vapor-phase conversion of VCl₄ to V(CH₃CH(CH₃)O)Cl₃ by protonolysis with CH₃CH(CH₃)OH (byproduct HCl); r²SCAN-D4//ωB97X-D3(BJ) (remark: the same calculation in ωB97M-V missed its lab check on activation energies); enthalpy of activation at 298 K (doublet pathway, from separated reactants): -6.2 kJ/mol
the gas-phase oxidative addition Rh(Me-amd)(CO)2 + H2S → RhH(Me-amd)(SH)(CO)2, Me-amd: N,N'-dimethylacetamidinate; PBE0-D3(BJ)//ωB97X-D3(BJ) (remark: the same calculation in ωB97M-V missed its lab check on activation energies); Δ‡H at 298 K (singlet PES, referenced to separated reactants): 60.0 kJ/mol
bimolecular gas-phase exchange WO(CH₃)₃Cl + Al(CH₃)₃ → WO(CH₃)₄ + Al(CH₃)₂Cl; ωB97M-V//ωB97X-D3(BJ) (remark: not checked against measurements; the saddle lies below the separated products); Δ‡H at 298 K (singlet PES, referenced to separated reactants): -48.3 kJ/mol
gas-phase OA reaction Rh(hfac)(CO)₂ + NH₃ ⟶ RhH(hfac)(NH₂)(CO)₂, hfac: hexafluoroacetylacetonate; r²SCAN-D4//ωB97X-D3(BJ) (remark: the same calculation in ωB97M-V missed its lab check on activation energies); Δ‡H at 298 K (singlet PES, referenced to separated reactants): 139.6 kJ/mol
gas-phase protolysis MnCp2 + HCl → MnCpCl + CpH; ωB97M-V//ωB97X-D3(BJ) (remark: this method missed its lab check on activation energies; a ground state's spin is unsure; a lower saddle may exist); activation enthalpy at 298 K (from separated reactants, sextet path): 7.7 kJ/mol
homogeneous gas-phase protolytic reaction between In(CH₃)I₂ and HI producing InI₃ and CH₄; CCSD(T)//ωB97X-D3(BJ) (remark: the same calculation in ωB97M-V missed its lab check on activation energies; its basis overbinds saddles with such heavy atoms, so the barrier is probably too low); Δ‡H at 298 K (singlet PES, referenced to separated reactants): 43.5 kJ/mol
homogeneous gas-phase protolytic reaction between TaCl₃I₂ and HI producing TaCl₂I₃ and HCl; PBE0-D3(BJ)//ωB97X-D3(BJ) (remark: the same calculation in ωB97M-V missed its lab check on activation energies); Δ‡H at 298 K (singlet PES, referenced to separated reactants): 14.3 kJ/mol
gas-phase silylation Ni(dmap)2 + Si2H6 → Ni(SiH3)(dmap) + SiH3OCH(CH2N(CH3)2)(CH3), dmap: 1-dimethylamino-2-propoxide; r²SCAN-D4//ωB97X-D3(BJ) (remark: not checked against measurements; the saddle lies below the separated products; spin-contaminated); Δ‡H at 298 K (singlet PES, referenced to separated reactants): 60.7 kJ/mol
the gas-phase protolysis Al(CH3CH(CH3)O)(CH3)2 + CH3CH2OH → Al(CH3CH(CH3)O)(CH3CH2O)(CH3) + CH4; PW6B95-D3(BJ)//ωB97X-D3(BJ) (remark: the same calculation in ωB97M-V missed its lab check on activation energies); Δ‡H at 298 K (singlet PES, referenced to separated reactants): -18.2 kJ/mol
homogeneous gas-phase protolytic reaction between MoO₂F₂ and H₂O₂ producing MoO₂(OOH)F and HF; CCSD(T)//ωB97X-D3(BJ) (remark: the same calculation in ωB97M-V missed its lab check on activation energies; its basis overbinds saddles with such heavy atoms, so the barrier is probably too low); Δ‡H at 298 K (singlet PES, referenced to separated reactants): 14.2 kJ/mol
bimolecular gas-phase abstraction step GeH₃ + RhCl(CO)₂ → GeH₃Cl + Rh(CO)₂; PBE0-D3(BJ)//ωB97X-D3(BJ) (remark: the same calculation in ωB97M-V missed its lab check on activation energies; the saddle lies below the separated products); enthalpy of activation at 298 K (doublet pathway, from separated reactants): -89.0 kJ/mol
homogeneous gas-phase protolytic reaction between W(OH)₃Cl₃ and H₂O producing W(OH)₄Cl₂ and HCl; ωB97M-V//ωB97X-D3(BJ) (remark: this method missed its lab check on activation energies; a lower saddle may exist); Δ‡H at 298 K (singlet PES, referenced to separated reactants): 48.6 kJ/mol